Simulation summary

We ran DFT (r2SCAN) on Mg₂Ag₅Al (space group Pbam) and found that its real permittivity ε′ at 633 nm is -15 and its imaginary part of the relative permittivity at 633 nm is 17.

When MgAg₆Zn₁₂ (space group R3̄m) is calculated with DFT (r2SCAN), the real permittivity ε′ at 633 nm is -14 and the imaginary part of the relative permittivity at 633 nm is 34.

We ran r²SCAN+rVV10 on Sr₄YTe₅ (space group I4/m) and found that its real permittivity ε′ at 633 nm is 4.8 and its imaginary part of the relative permittivity at 633 nm is 0.42.

We ran DFT (r2SCAN) on NbAuIn₂ (space group P4/mmm) and found that its real permittivity ε′ at 633 nm is 10 and its imaginary part of the relative permittivity at 633 nm is 16.

We ran DFT (r2SCAN) on MgZrCu₂ (space group P6₃/mmc) and found that its real permittivity ε′ at 633 nm is 2.2 and its imaginary part of the relative permittivity at 633 nm is 15.

We ran DFT (r2SCAN) on ordered Mg₁.₅Zn₀.₅Ni (space group Fd3̄m) and found that its real permittivity ε′ at 633 nm is -13 and its imaginary part of the relative permittivity at 633 nm is 21.

We ran DFT (r2SCAN) on CuCo₃Pd₂Se₈ (space group R3m) and found that its real permittivity ε′ at 633 nm is 3.8 and its imaginary part of the relative permittivity at 633 nm is 18.

When Ca₄Au₅In (space group P4/mmm) is calculated with DFT (r2SCAN), the real permittivity ε′ at 633 nm is -8.6 and the imaginary part of the relative permittivity at 633 nm is 9.5.

We ran DFT (r2SCAN) on YNi₄B (space group P6/mmm) and found that its real permittivity ε′ at 633 nm is -6.8 and its imaginary part of the relative permittivity at 633 nm is 26.

When SrPd₂GeSb (space group P4/nmm) is calculated with DFT (r2SCAN), the real permittivity ε′ at 633 nm is -8.9 and the imaginary part of the relative permittivity at 633 nm is 9.2.

When Y₆IrSe₃S₂ (space group C2/m) is calculated with DFT (r2SCAN), the real permittivity ε′ at 633 nm is -0.28 and the imaginary part of the relative permittivity at 633 nm is 5.2.

When Pd6Cu5Zn (space group Cmmm) is calculated with DFT (r2SCAN), the real permittivity ε′ at 633 nm is -8.5 and the imaginary part of the relative permittivity at 633 nm is 21.

We ran DFT (r2SCAN) on Rh4Ir4Pt (space group I4/mmm) and found that its real permittivity ε′ at 633 nm is -33 and its imaginary part of the relative permittivity at 633 nm is 36.

We ran DFT (r2SCAN) on YNi₄Ag (space group F4̄3m) and found that its real permittivity ε′ at 633 nm is -11 and its imaginary part of the relative permittivity at 633 nm is 23.

When IrB₃ (space group P6₃/mmc) is calculated with DFT (r2SCAN), the real permittivity ε′ at 633 nm is -3.9 and the imaginary part of the relative permittivity at 633 nm is 7.3.

When YPt₅Al₂ (space group I4/mmm) is calculated with DFT (r2SCAN), the real permittivity ε′ at 633 nm is 6.8 and the imaginary part of the relative permittivity at 633 nm is 20.

We ran DFT (r2SCAN) on Sc₂PtGa₃ (space group Fmmm) and found that its real permittivity ε′ at 633 nm is 2.9 and its imaginary part of the relative permittivity at 633 nm is 22.

We ran DFT (r2SCAN) on Ca₈Au₂Bi (space group C2/m) and found that its real permittivity ε′ at 633 nm is -6.3 and its imaginary part of the relative permittivity at 633 nm is 11.

We ran DFT (r2SCAN) on Sr2Rh4Sn3Ge (space group P-4m2) and found that its real permittivity ε′ at 633 nm is -5.5 and its imaginary part of the relative permittivity at 633 nm is 11.

When La₈CoNiRh₂ (space group Cmmm) is calculated with DFT (r2SCAN), the real permittivity ε′ at 633 nm is -5.6 and the imaginary part of the relative permittivity at 633 nm is 16.

We ran DFT (r2SCAN) on LaMg3Co (space group P21/m) and found that its real permittivity ε′ at 633 nm is -8.1 and its imaginary part of the relative permittivity at 633 nm is 24.

When GdCoSi3 (space group I4mm) is calculated with DFT (r2SCAN), the real permittivity ε′ at 633 nm is 0.78 and the imaginary part of the relative permittivity at 633 nm is 24.

We ran DFT (r2SCAN) on YCoAl₄ (space group Cmcm) and found that its real permittivity ε′ at 633 nm is 1.4 and its imaginary part of the relative permittivity at 633 nm is 20.

We ran DFT (r2SCAN) on Zr₂Zn₁₆Ga (space group R3m) and found that its real permittivity ε′ at 633 nm is 7.1 and its imaginary part of the relative permittivity at 633 nm is 28.

We ran DFT (r2SCAN) on Mg₂In₂Sn₃ (space group Cmmm) and found that its real permittivity ε′ at 633 nm is -38 and its imaginary part of the relative permittivity at 633 nm is 26.

When Zr₂IrP (space group P2₁/m) is calculated with DFT (r2SCAN), the real permittivity ε′ at 633 nm is 4.2 and the imaginary part of the relative permittivity at 633 nm is 18.

We ran DFT (r2SCAN) on ZrNbPd (space group P4/nmm) and found that its real permittivity ε′ at 633 nm is -0.63 and its imaginary part of the relative permittivity at 633 nm is 25.

When MgTiB4 (space group P6/mmm) is calculated with DFT (r2SCAN), the real permittivity ε′ at 633 nm is 1.8 and the imaginary part of the relative permittivity at 633 nm is 12.

We ran DFT (r2SCAN) on Mg₄AgZn₃ (space group R3̄m) and found that its real permittivity ε′ at 633 nm is -32 and its imaginary part of the relative permittivity at 633 nm is 12.

We ran DFT (r2SCAN) on Ca2Ni5Ga4 (space group Fmmm) and found that its real permittivity ε′ at 633 nm is -6.3 and its imaginary part of the relative permittivity at 633 nm is 13.

When ThRuAl (space group Pnma) is calculated with DFT (r2SCAN), the real permittivity ε′ at 633 nm is 1.3 and the imaginary part of the relative permittivity at 633 nm is 27.

When Sc₃AgN (space group I4/mcm) is calculated with DFT (r2SCAN), the real permittivity ε′ at 633 nm is 7.1 and the imaginary part of the relative permittivity at 633 nm is 12.